compound; symmetry; functional; result
TiTaWAg; P4mm; MACE-MPA-0 (machine-learned potential); bulk modulus 150 GPa
magnesium metastannate; Pnma, #62; r²SCAN; "lowest optical phonon at the zone centre (negative if imaginary) -146.7 cm⁻¹; mean electronic relative permittivity 3.792; long-wavelength refractive index (mean over directions) 1.947"